Calculated properties

Ag in place of one Ta atom 2.2 Å below the Ta(110) surface / RPBE on rescaled rev-vdW-DF2 geometries (remark: the same calculation in rev-vdW-DF2 missed its lab check on pure metals) / substitution energy (Ag taken from solid Ag, Ta returned to solid Ta): 1.32 eV / segregation energy (from the like site 4.6 Å deep, negative if this site is favored): 0.54 eV
interstitial Cl in amorphous In-Ga-Zn oxide (In:Ga:Zn = 2:3:1), charge -1, as a chloride ion, with Cl bonded to In at 2.56 Å, In at 2.74 Å / r2SCAN (remark: a learned potential made the glass) / highest harmonic wavenumber of the defect's atoms, with the host held: 246 cm-1 / Bader charge of that Cl: -0.68 e
a-Si3N4 with 4.3 NH2/nm² and 4.3 NH/nm², Mo(CO)6 adsorbed on a full inhibitor layer of butanoic acid (bound by nPrCOOH + NH2* → C4H7O2* + NH3; 4.3 per nm²), 1.16 nm² supercell, gas pressure 10 Pa / transition-state theory on rev-vdW-DF2//r2SCAN+rVV10 (remark: not checked against measurements; one patch of a glass that a learned potential made; the slab has a lower form; with estimated vibrations) / log10 of the equilibrium fractional coverage by the intact molecule, ignoring reactions (250 °C): -9.6
bare Ni(100) surface, etch step HCl(g) → Cl (on 4 Ni) + H (on 2 Ni) (HCl breaking its H-Cl bond), A = 0.96 nm² per surface cell / r2SCAN+rVV10 (remark: not checked against measurements; no saddle was found) / activation barrier (from the start of the path): 0.00 eV
amorphous Ga-Zn oxide (Ga:Zn = 1:5), Zn atom (neighbours O at 1.94, 1.96 and 1.98 Å; H at 1.72 and 1.82 Å; nearest metal Ga at 3.05 Å; 1.72 Å from the defect) at an O vacancy holding two H (charge +1; as two H on metals; the missing O was bonded to 2 Ga and 1 Zn; nearest metals Ga at 1.7 Å, Zn at 1.8 Å, Ga at 2.9 Å, Zn at 3.5 Å and Zn at 3.5 Å) / LAK on r2SCAN geometries (remark: a learned potential made the glass; the isotropic part lacks core polarization; this form is never the stable one in HSE06) / isotropic ⁶⁷Zn hyperfine coupling: -70.8 MHz / principal ⁶⁷Zn hyperfine value (smallest in size): -51.6 MHz / principal ⁶⁷Zn hyperfine value (middle in size): -69.2 MHz / principal ⁶⁷Zn hyperfine value (largest in size): -91.5 MHz
a-GaZnO (Ga:Zn = 1:1), O vacancy (charge +1; the missing O was bonded to 2 Ga and 1 Zn; nearest metals Ga at 1.8 Å, Zn at 2.5 Å, Ga at 2.7 Å, Zn at 3.6 Å and Ga at 3.7 Å) / r2SCAN (remark: not checked against measurements; a learned potential made the glass; this form is never the stable one in HSE06) / standard deviation of the whole ESR pattern from In, Ga and H hyperfine splittings: 138.6 mT / standard deviation of the whole ESR pattern from In, Ga and H hyperfine splittings (without the nucleus that adds most): 3.9 mT / participation ratio of the spin (as a share of a cell of about 160 atoms): 0.020
amorphous HfO2 with 6.7 OH per nm², reaction O-H* + HfCp(NMe2)3 → O-Hf(C5H5)(NMe2)2* + HNMe2 (HfCp(NMe2)3 = (cyclopentadienyl)tris(dimethylamido)hafnium) at a full inhibitor layer of trimethoxy(propyl)silane (bound by Si(nPr)(OMe)3 + H* → SiC5H13O2* + CH4O; 2.5 per nm²), less one molecule per cell,, 1.19 nm² cell / r2SCAN+rVV10 (remark: one patch of a glass that a learned potential made) / reacting H-N distance at the transition state: 1.72 Å / reacting Hf-O distance at the transition state: 2.65 Å / reacting O-H distance at the transition state: 1.00 Å / reacting Hf-N distance at the transition state: 2.14 Å
an isolated pair of neutral Ne and Fe atoms, lowest electronic state found, head-on collision, by centre-of-mass energy / scalar-relativistic ωB97M-V (remark: not checked against measurements) / distance of closest approach (at 1000 eV): 0.4042 Å / distance of closest approach (at 3000 eV): 0.2576 Å
a free-standing (001) film of 6 cation layers cut from monoclinic (P21/c) HfO2, 2×1 cell, bare, doped with 2 La for Hf and 1 O vacancy per 53 Å² cell, dopants in the outermost cation layer / r2SCAN on r2SCAN+rVV10 geometries (remark: the same calculation in r2SCAN+rVV10 missed its lab check; includes a lasting rearrangement of the host; the doped film is only metastable with the dopants in the middle) / segregation energy from the film's middle (negative if favorable): -1.926 eV per La
interstitial Ga atom in OSG (SiCOH) with two methyl groups per three Si atoms, for q = 0, averaged over cells with only the lowest-energy site of each counted / r2SCAN+rVV10 on r2SCAN geometries (remark: not checked against measurements; the glass is a bond-switching model) / solution energy (against bulk Ga): 2.54 eV / solution energy (against a free Ga atom): -0.49 eV
rupture of the Si–Si bond in Si(SiH3)(OH)2-SiH3 (a cluster representing silicon) by hydrolysis in aqueous medium with NH3 as promoter, associative attack at 1 molar etchant, with 3 more water molecules included explicitly / r2SCAN-D4/SMD//B3LYP-D4 (remark: this method missed its lab check) / Gibbs energy of the reactant complex relative to the separated reactants (25 °C): 1.1 kJ/mol / Gibbs energy of the first transition state relative to the separated reactants (Si-O forms and H transfer, 25 °C): 43.6 kJ/mol / Gibbs energy of the intermediate relative to the separated reactants (adduct, 25 °C): 37.1 kJ/mol / Gibbs energy of the product complex relative to the separated reactants (25 °C): -93.2 kJ/mol
gas-phase reaction BiH2Cl → BiH2 + Cl / a collision-limit estimate on ωB97M(2)//PBE0-D3(BJ) (remark: not checked against measurements) / log10 of an upper bound on the high-pressure rate constant in s⁻¹ (200 °C): -16.4 / log10 of an upper bound on the high-pressure rate constant in s⁻¹ (300 °C): -10.8 / log10 of an upper bound on the high-pressure rate constant in s⁻¹ (400 °C): -6.8